When famatinite InGa3As4 is calculated with hybrid DFT (HSE06), the lowest zone-center optical phonon frequency (negative if imaginary) is 72.51 cm^-1. When LuAlB2O6 in R-3 is calculated with PET-OMAD-S (machine-learned potential), the average volume per atom is 10 Å³/atom. When BaPdAsO6 in P312 is calculated with DFT-PBEsol, the formation energy per atom is -1.4 eV/atom. When BaCaPd2Al4 in Amm2 is calculated with hybrid DFT (HSE06), the computed electronic band gap is 0.0 eV.